First-principles data

With LDA, we obtain for polar orthorhombic (Pca21) Hf0.5Zr0.5O2 with S on 6.25% of the anion sites (zero stress, one Hf16Zr16O60S4 special quasirandom structure (SQS)) (remark: not checked against measurements) a mean optical dielectric constant of 5.84. Calculations on an O atom (bonded to 2 In and 2 Zn; 3.70 Å from the defect) at an O vacancy (charge 0; the missing O was bonded to 3 In; nearest metals In at 1.8 Å, In at 1.9 Å, In at 2.7 Å, Zn at 3.0 Å and Zn at 3.3 Å) in a-In-Zn-O (cation ratio In:Zn = 1:1) with r2SCAN (remark: such values missed their lab check; a learned potential made the glass) yield an oxygen-17 quadrupolar coupling C_Q of -1.55 MHz and an EFG asymmetry parameter η of 0.59.